With ωB97X-D3(BJ), we obtain for the transition state of the gas-phase ligand exchange MoO2(acac)2 + SiH3N(CH3)2 → MoO2(N(CH3)2)(acac) + SiH3OC(CH3)(CHC(CH3)(O)) (singlet path, step 2 of 2; acac: acetylacetonate) a d(Si–O) for the bond formed by the reaction of 1.72 Å and a MBO(Si–O) for the bond formed during the reaction of 0.98. With r2SCAN + Boltzmann transport, we obtain for CoYGe2 [Cmcm] (remark: this method missed its lab check) an electrical resistivity due to phonon scattering at 373 K, current along a of 22.5 μΩ cm, a ρph along the b axis at 373 K of 76.5 μΩ cm, a ρc(373 K), phonon-limited of 18.0 μΩ cm and a ρph,avg at 373 K (average over directions) of 26.5 μΩ cm. With RPBE + harmonic transition-state theory on rescaled rev-vdW-DF2 geometries and vibrations, we obtain for outdiffusion of atomic oxygen at the silicon/titanium-terminated Ti5Si3(0001) surface (O coverage 10.4 atoms/nm² (5 per cell), most weakly bound atom moving from its most stable subsurface site (depth ≤ 2.15 Å) to its most stable surface site, the rest staying adsorbed) (remark: not checked against measurements; the saddle leads to a state with another adatom moved) a log₁₀ rate constant (s⁻¹) at 200 °C of -9.4, a log₁₀ rate constant (s⁻¹) at 300 °C of -5.6 and a log₁₀ rate constant (s⁻¹) at 400 °C of -2.8. Calculations on the abstraction reaction Al(C2H5)3 + CF3 → Al(C2H4)(C2H5)2 + CHF3 in the gas phase with ωB97X-D3(BJ) yield a ΔS‡(298 K, 1 bar) relative to separated reactants on the doublet surface of -170.7 J/(mol K) and a zero-point energy correction to the activation enthalpy from separated reactants (doublet pathway) of -9.5 kJ mol⁻¹. Calculations on AlAs [F-43m] (relaxed [100] tensile loading at a fixed hydrostatic pressure of −2 GPa, stress and strain measured from equilibrium at that pressure) with RPBE (remark: not checked against measurements) yield a tensile σ_ideal (first true-stress peak) of 18.8 GPa and an engineering strain corresponding to the ideal tensile strength of 35 %. With rev-vdW-DF2, we obtain for HCl on Ni-terminated δ-Ni2Si(100) (b < a < c setting) with 2.9 PF3 nm⁻² preadsorbed (surface cell area 1.05 nm²) (remark: this method missed its lab check on clean surfaces) an E_ads (negative if bound) of -0.51 eV. Calculations on the added Zr atom (originally bonded to 6 F) carrying 4 Br (the surface has 4 F fewer) on (100) surface of β-ZrF4 with one ZrF4 unit added (1.54 nm² surface cell) with r2SCAN+rVV10 (remark: a state may be metastable) yield a Bader charge on Zr of 2.37 e, a net Bader charge of all ligands of -2.15 e, a distance the Zr atom is displaced outwards of 0.84 Å, a shortest surface bond of the Zr atom of 2.19 Å and a remaining back-bond count of the Zr atom to the surface of 2. Calculations on IrCl adsorbed on Si-terminated IrSi(011) (axes b < a < c) precovered with 2.5 Cl per nm² (surface cell area 1.57 nm²) with RPBE//rev-vdW-DF2 (remark: the same calculation in rev-vdW-DF2 missed its lab check on clean surfaces) yield a formation energy relative to Ir(s), HCl(g) and H2(g) of 0.03 eV and an adsorption energy relative to that on the clean surface (positive = destabilized) of 0.03 eV. With harmonic transition-state theory on optB88-vdW//rev-vdW-DF2, we obtain for the surface reaction SiH2I2_ad → SiH2I_ad + I_ad on Si-terminated WSi2(112) (tetragonal phase) in the presence of 6.4 coadsorbed Br per nm² (surface cell area 1.24 nm²) (remark: the same calculation in rev-vdW-DF2 missed its lab check on clean surfaces' barriers; the surface itself rearranges; the layer rearranges into a higher form than its reference, and a lower one may exist; the layer has a lower arrangement that the search missed) a log10 of the reverse rate constant in s⁻¹ at 300 °C, per site at unit coverages of -1.3. Calculations on an O atom (bonded to 4 In; 3.05 Å from the defect) at an O vacancy (charge 0; the missing O was bonded to 2 In and 1 Zn; nearest metals In at 1.2 Å, In at 2.1 Å, Zn at 2.2 Å, Zn at 3.1 Å and In at 3.4 Å) in amorphous indium-zinc oxide (5:1 In:Zn) with r2SCAN (remark: such values missed their lab check; a learned potential made the glass) yield a ¹⁷O NMR quadrupolar coupling parameter C_Q of 3.56 MHz and an EFG asymmetry parameter η of 0.37. With r2SCAN with half a core hole, we obtain for an O atom (neighbours Ga at 1.82 Å (which has 4 O), Ga at 1.86 Å (4 O), Zn at 1.91 Å (3 O); 3.62 Å from the defect) at an O vacancy (charge 0; the missing O was bonded to 2 Ga and 1 Zn; nearest metals Ga at 0.9 Å, Ga at 2.0 Å, Zn at 2.2 Å, Zn at 2.9 Å and Ga at 3.2 Å) in amorphous In-Ga-Zn oxide (In:Ga:Zn = 2:3:1) (1 eV broadening, energy scale calibrated to ZnO's measured peak) (remark: such values missed their lab check; a learned potential made the glass; includes a lasting rearrangement of the glass) an O K-edge XANES onset energy at σ = 0.25 Mb of 533.08 eV, an O K-edge XAS centroid (528–548 eV) of 539.18 eV and a photon energy at the only peak of the oxygen K-edge X-ray absorption spectrum of 536.2 eV. With r2SCAN+SOC, we obtain for Ta3B4 [Immm] (remark: not checked against measurements) a ρλ along the a axis at constant λ of 9.51 ×10⁻¹⁶ Ω m², a ρ₀λ product along b (constant mean free path approximation) of 11.5 ×10⁻¹⁶ Ω m², a ρ₀λ product along c (constant mean free path approximation) of 13.4 ×10⁻¹⁶ Ω m² and a ρλ averaged over directions at constant λ of 11.3 ×10⁻¹⁶ Ω m². Calculations on the aqueous cleavage of the Sn-O bond of Sn(CH3)2(OH)-OSn(OH)2CH3 (a cluster model of a tin-oxo resist) by acid hydrolysis with H3O⁺ (3 further explicit waters, etchant at 1 mol/L, hydrolysis) with ωB97M-V/SMD//B3LYP-D4 (remark: this method missed its lab check; no saddle was found, so a constrained structure stands in for it; includes the metal's uptake of water; the metal may hold too few waters; forms with a further bridge, which can be much lower, were left out) yield an Eel(TS) − ΣE_el(isolated reactants) for Sn–O cleavage of -68.3 kJ mol⁻¹. With LDA, we obtain for MgO in the rock-salt structure with Cd occupying 8 of the 16 Mg sites in the cell (single stress-free SQS cell, P1, axes apc ≤ bpc ≤ cpc) (remark: the same calculation in PBEsol on the r2SCAN+rVV10 structure missed its lab check; the gap is narrow, which makes responses unsure) an optical relative permittivity parallel to a of 4.68, a relative permittivity at optical frequencies for E ∥ b of 4.68 and a high-frequency relative permittivity parallel to the c axis of 4.68. With PBEsol on r2SCAN+rVV10 geometries, we obtain for a polar o-phase (Pca21) Hf0.5Zr0.5O2 (111) layer between two grounded Ir (111) contacts (6 cation planes thick, ordered alloy, fcc Ir strained to fit the film, abrupt single-domain model, polarization counted from cubic fluorite, with 1 O removed for each outermost cation at its top interface, polarized away from the top interface) (remark: not checked against measurements) an out-of-plane E-field in the film (negative if depolarizing) of 3.4 MV/cm. With optB88-vdW//rev-vdW-DF2, we obtain for the bond scission step SiCl4* → SiCl3* + Cl* on the Co/Si-terminated (100) facet of CoSi decorated with Co adatoms at 20.5 nm⁻² (surface cell area 1.17 nm²) (remark: the same calculation in rev-vdW-DF2 missed its lab check on clean surfaces' barriers; further bonds break past the saddle) an intrinsic activation energy of the surface step, from the adsorbed reactant of 0.32 eV, a TS energy vs. gas-phase reactant of -0.37 eV and a coverage-induced shift of the transition-state energy from its clean-surface value, both relative to the gas phase of -0.23 eV. With binary-encounter-Bethe (BEB) theory on G0W0 levels//ωB97X-D3(BJ), we obtain for gaseous SbS (name: antimony monosulfide) (remark: not checked against measurements) a total electron ionization cross section at 50 eV of 9.49 Å², a total electron ionization cross section at 70 eV of 9.17 Å², a total electron ionization cross section at 100 eV of 8.25 Å², a total electron ionization cross section at 200 eV of 5.87 Å², a total electron ionization cross section at 500 eV of 3.17 Å² and a total electron ionization cross section at 1000 eV of 1.85 Å². With LAK on r2SCAN geometries, we obtain for an O atom (bonded to 1 In and 2 Ga; 3.46 Å from the defect) at interstitial H (charge +1; as a hydroxyl; nearest metals Ga at 2.4 Å, Ga at 2.4 Å, In at 2.8 Å, In at 2.9 Å and Ga at 3.0 Å) in amorphous indium-gallium oxide (1:1 In:Ga) (remark: such values missed their lab check; a learned potential made the glass; includes a lasting rearrangement of the glass) a ¹⁷O NMR quadrupolar coupling parameter C_Q of 5.99 MHz. Calculations on an In atom (bonded to 5 O; 3.36 Å from the defect) at interstitial H (charge -1; as a hydroxyl; nearest metals Ga at 2.4 Å, Ga at 2.4 Å, In at 3.0 Å, In at 3.0 Å and Zn at 3.3 Å) in In-Ga-Zn oxide (amorphous, 3:1:1 metal atomic ratio) with r2SCAN (remark: such values missed their lab check, which had only other elements; a learned potential made the glass; metals trap two of the electrons, and in HSE06 such forms are almost never as stable as charge +1; includes a lasting rearrangement of the glass) yield a ¹¹⁵In C_Q of 122 MHz and an EFG asymmetry parameter η of 0.88. With optB88-vdW//rev-vdW-DF2, we obtain for the reaction Rh(EtCp)(chd)* → Rh(EtCp)* + chd* on Rh(211) precovered with 7.9 O per nm² (1.78 nm² cell, chd: 1,3-cyclohexadiene) (remark: the same calculation in rev-vdW-DF2 missed its lab check on clean surfaces' barriers; the layer rearranges into a higher form than its reference, and a lower one may exist; an adsorbate's ring lies on the surface, and has nearly left its metal) an intrinsic activation energy of the surface step, from the adsorbed reactant of 0.02 eV. Calculations on a Mo atom (bonded to 6 C) of intact adsorbed Mo(CO)6 on clean C54-TiSi2(001) (adsorption density 0.64 nm⁻²) with r2SCAN ΔSCF on r2SCAN+rVV10 geometries (remark: its lab check passed, but had no case like this; the thin slab distorts; the surface is metastable, as it has a lower form; its calibration, in a metal, may not carry over; at best metastable, as a reacted form is lower; less sure for a transition metal in a compound) yield a Mo 3d5/2 BE (vs. EF, one-point calibration to experiment) of 227.98 eV. Calculations on the gas-phase reaction Ga(CH3)2I + HI → Ga(CH3)I2 + CH4 with PW6B95-D3(BJ)//ωB97X-D3(BJ) (remark: the same calculation in ωB97M-V missed its lab check on activation energies) yield an activation enthalpy ΔH‡ at 298 K for the singlet pathway from isolated reactants of 33.0 kJ mol⁻¹. Calculations on substitutional In neighboring the vacancy (In_Au–V_Au) in Au (most stable configuration on the diffusion path) with RPBE (remark: a rival form or path lies close; the same calculation in PBEsol missed its lab check) yield an algebraically smallest eigenvalue of Pij, the elastic dipole tensor (positive if the crystal expands) of -2.8 eV, a P2, elastic dipole tensor eigenvalue with P1 ≤ P2 ≤ P3 (positive for expansion) of -2.6 eV and a maximum eigenvalue of the elastic dipole tensor Pij (positive = expansive) of -2.3 eV. Calculations on Cr at the In position (Cr_In) in InP (charge-state-specific ground-state geometry) with HSE06 yield a minimum eigenvalue of the elastic dipole tensor P(q = -1), electron chemical potential at the VBM (positive for a defect that expands the host) of -6.0 eV, an intermediate principal value of the elastic dipole tensor (positive = expansive) for charge state -1, Fermi level at the VBM of -1.9 eV and a maximum eigenvalue of the elastic dipole tensor Pij for q = -1 and EF = E_VBM (positive = expansive) of -1.9 eV.